Tl2CuVO4 (P21) by PBE+U → formation energy from the elements -1.59 eV per atom